DFT results

zinc-blende GeSi [F-43m], interstitial Li, ordered model, charge +1, no free-carrier scattering, 1e20 defects/cm³ by PBEsol (partly with r2SCAN force constants) + T-matrix and Boltzmann transport (remark: the same calculation in r2SCAN missed its lab check on dopants that give free carriers; the real, disordered material conducts heat much less well) → mean phonon-defect scattering rate (0.5 THz) 0.0012 ns⁻¹, mean phonon-defect scattering rate (1 THz) 0.022 ns⁻¹, mean phonon-defect scattering rate (1.5 THz) 0.15 ns⁻¹, mean phonon-defect scattering rate (2 THz) 1.1 ns⁻¹, mean phonon-defect scattering rate (3 THz) 26 ns⁻¹, mean phonon-defect scattering rate (4 THz) 28 ns⁻¹
bare bixbyite In2O3(111), reaction In* + 3 HCOOH(g) → In vacancy holding 3 H + In(HCOO)3(g) at a top In atom (originally bonded to 5 O), 1.78 nm² cell by RPBE//r2SCAN+rVV10 (remark: r2SCAN+rVV10 missed its lab check on which materials etch; the last uptake includes an O atom's return to its site) → overall reaction energy per atom removed -0.71 eV
polar orthorhombic ZrO2 (space group 29) with a cation-site Ti fraction of 6.25%, (001) layer under equibiaxial strain of 0%, one Zr30Ti2O64 special quasi-random cell, domain-wall-free polarization reversal through the tetragonal phase by GGA-PBEsol (remark: not checked against measurements) → switching barrier 41.5 meV per formula unit, energy of the reversed state relative to the start, with the dopants left in place 2.5 meV per formula unit, spontaneous polarization (half the charge switched along c) 53.7 μC/cm²
breakdown of BH2N(CH3)2 already adsorbed on molybdenum (110) into N(CH3)2* and BH2* by RPBE//rev-vdW-DF2 (remark: not checked against measurements) → reaction energy (each species adsorbed separately) 0.40 eV
Pca2₁ HfO2 with In on 6.25% and Nb on 6.25% of the cation sites, no applied stress, one SQS realization with cell contents Hf28In2Nb2O64 by DFT-LDA (remark: not checked against measurements) → mean optical permittivity 5.28
Cl-doped amorphous Ga-Zn-O (one Cl_O, Ga:Zn = 2:1), at an O site with original bond lengths of 1.84 and 1.88 Å (Ga–O) and 1.96 Å (Zn–O), EF at the CBM, relative to ½Cl2 and ½O2 by HISS (remark: a learned potential made the glass; not checked against measurements; one site in one model) → formation energy (charge +1) 2.85 eV
cyclo[CCCHCHCHCH] adsorbate on the Si-terminated (112) facet of tetragonal WSi2 by r2SCAN+rVV10//rev-vdW-DF2 (remark: the same calculation in rev-vdW-DF2 missed its lab check) → formation energy (against CH4(g) and H2(g)) 7.24 eV
clean W(110), ordered monolayer of the carboxylic acid C12H24O3 (R-COOH → RCOO* + ½ H2, R = 11-hydroxyundecyl), 4.04 × 10¹⁴ molecules/cm², 2 per cell by r2SCAN+rVV10 on rev-vdW-DF2 geometries (remark: this kind of calculation missed its lab check; such changes were mostly too negative) → change in work function on coating -2.55 eV
amorphous In-Ga-Zn-O (In:Ga:Zn = 5:1:3), O atom (neighbours Zn at 2.01 Å (which has 4 O), In at 2.12 Å (3 O), In at 2.16 Å (5 O), In at 2.34 Å (6 O); 2.65 Å from the defect) at an O vacancy holding two H (charge 0; as two H on metals; the missing O was bonded to 3 In and 1 Ga; nearest metals Ga at 1.9 Å, In at 2.3 Å, In at 2.3 Å, In at 2.4 Å and In at 3.5 Å) by r²SCAN (remark: such values missed their lab check; a learned potential made the glass) → quadrupole coupling C_Q of ¹⁷O 3.27 MHz, field-gradient asymmetry η 0.03
indium zinc oxide (amorphous, 1 In per 1 Zn), In atom (with a share of the trapped electrons; neighbours O at 2.13, 2.18, 2.18 and 2.45 Å; nearest metal In at 2.80 Å; 5.24 Å from the defect) at interstitial H (charge -1; as a hydroxyl; nearest metals In at 2.6 Å, In at 2.6 Å, Zn at 2.7 Å, In at 2.7 Å and Zn at 2.7 Å) by HSE06 ΔSCF on r2SCAN geometries (remark: not checked against measurements; a learned potential made the glass; the structure isn't a minimum in HSE06; it may ionize in a larger cell; metals trap two of the electrons, and in HSE06 such forms are almost never as stable as charge +1; includes a lasting rearrangement of the glass; without the cell's charged background, about 0.2 eV higher per unit of positive charge) → core-level In 3d binding-energy shift (relative to its element's mean in the defect-free film) -0.60 eV
indium gallium oxide (amorphous, 1 In per 2 Ga), In atom (bonded to 6 O; 3.93 Å from the defect) at an O vacancy holding one H (charge +1; as H on metal; the missing O was bonded to 1 In and 2 Ga; nearest metals Ga at 1.9 Å, Ga at 2.0 Å, In at 2.3 Å, In at 3.3 Å and Ga at 3.5 Å) by r²SCAN (remark: not checked against measurements; a learned potential made the glass; without the cell's charged background, about 0.2 eV higher per unit of positive charge; with the core hole its sign may differ) → initial-state In 1s binding-energy shift (relative to its element's mean in the defect-free film) -0.46 eV, initial-state In 1s binding-energy shift (relative to the same atom without the defect) 0.04 eV
adsorbed NH2 on Ru(0001) by rev-vdW-DF2 → shortest bond from adsorbate N to surface Ru 2.11 Å, N-H bond length within the adsorbate 1.02 Å
amorphous In-Ga-Zn-O (In:Ga:Zn = 2:1:2), In atom (bonded to 6 O; to 5 O without the defect; 2.75 Å from the defect) at interstitial H (charge -1; as a hydroxyl; nearest metals Zn at 2.3 Å, Zn at 2.4 Å, In at 2.5 Å, In at 2.7 Å and In at 3.3 Å) by r²SCAN (remark: such values missed their lab check, which had only other elements; a learned potential made the glass; metals trap two of the electrons, and in HSE06 such forms are almost never as stable as charge +1; includes a lasting rearrangement of the glass) → quadrupole coupling C_Q of ¹¹⁵In 182 MHz, field-gradient asymmetry η 0.56
bulk crystalline CuCl2 [C2/m], etch reaction CuCl2(s) + CH3OH(g) → CuCl(OCH3)(g) + HCl(g) by RPBE//r2SCAN+rVV10 (remark: only r2SCAN+rVV10 has a lab check's verdict) → overall reaction energy per atom removed 1.07 eV
Rh (111) by RPBE → work function 5.0 eV
aqueous cleavage of the Si-F bond of Si(OSiH3)3-F (a cluster model of fluorinated SiO2) by OH⁻, 3 additional explicit water molecules, 1 M etchant, associative mechanism by PBE0-D3(BJ)/SMD//B3LYP-D4 (remark: this method missed its lab check; rough, as its top isn't a saddle) → Gibbs energy barrier at 25 °C (largest rise from the reactants or any minimum reached first) 47.6 kJ/mol, log10 of the Eyring rate per bond in s⁻¹ (25 °C, 1 mol/L of etchant) 4.5
gaseous PHF, name: fluorohydridophosphorus by ωB97X-D3(BJ) → Hirshfeld charge on the P atom 0.16 e, Hirshfeld charge on the H atom -0.02 e, Hirshfeld charge on the F atom -0.15 e, Hirshfeld spin population on the P atom 0.87, Hirshfeld spin population on the H atom 0.03, Hirshfeld spin population on the F atom 0.09
gas-phase dissociative ionization e⁻ + 1,4-C6H4F2 → C6H3F2⁺ (SMILES Fc1[c]cc(F)cc1) + H + 2 e⁻, parent molecule: 1,4-difluorobenzene by PBE0-D3(BJ)//ωB97X-D3(BJ) → thermochemical threshold energy at 0 K 13.83 eV
amorphous Si3N4 with 4.3 NH2 and 4.3 NH per nm², carrying the product of N-H* + RuCp2 → N-Ru(C5H5)* + CpH, H2 adsorbed, A = 1.16 nm² per cell by r2SCAN+rVV10 (remark: not checked against measurements; one patch of a glass that a learned potential made; the reference surface relaxed to a lower form; the slab has a lower form) → molecular adsorption energy (negative if bound) -0.10 eV
splitting of the Hf–N bond of Hf(OH)3-NHHf(OH)3 (a molecular model of the oxidised surface of hafnium nitride) on reaction with HF in water, 3 extra explicit H2O, [etchant] = 1 M, incoming ligand coordinates to the metal first by r2SCAN-D4/SMD//B3LYP-D4 (remark: this method missed its lab check; no saddle was found, so a constrained structure stands in for it; includes the metal's uptake of water; the metal may hold too few waters; forms with a further bridge, which can be much lower, were left out) → Gibbs energy of the second transition state relative to the separated reactants (Hf-N breaks, 25 °C) -141.1 kJ/mol
zircon-type HfSiO4, H interstitial next to B at the Si position, charge 0, C1 symmetry, atom: the defect's H, with 1 O and 1 Hf as neighbours by r²SCAN → on-site force constant (stiffest axis, with all other atoms held) 46.5 eV/Å², on-site force constant (middle axis, with all other atoms held) 3.52 eV/Å², on-site force constant (softest axis, with all other atoms held) 1.28 eV/Å², harmonic zero-point energy with H less that with D 90 meV
MgGa [I41/a, #88], geometry optimized at the r²SCAN level by r2SCAN + SOC + Boltzmann transport with a constant mean free path (remark: not checked against measurements) → transverse orbital magnetoresistance Δρ/ρ (averaged over three axes, with field times mean free path at 100 T nm) 3.4 %, transverse orbital magnetoresistance Δρ/ρ (averaged over three axes, with field times mean free path at 1000 T nm) 63 %, longitudinal orbital magnetoresistance Δρ/ρ (averaged over three axes, with field times mean free path at 100 T nm) 2.0 %, longitudinal orbital magnetoresistance Δρ/ρ (averaged over three axes, with field times mean free path at 1000 T nm) 29 %
the gas-phase ion-pair formation e⁻ + NHtBu → tBu⁺ + NH⁻ + e⁻, parent molecule: tert-butylaminyl radical by ωB97M-V//ωB97X-D3(BJ) (remark: not checked against measurements) → thermochemical threshold energy at 0 K 9.60 eV
m-HfO2, Cu at the Hf position, charge -2, spin 1/2, about C1 symmetry, nucleus: O with 1 Cu at 1.96 Å and 3 Hf at 2.12 to 2.23 Å, 1.96 Å from the atom with the most spin by HSE → net p spin on the atom (in its PAW sphere) 0.037 electrons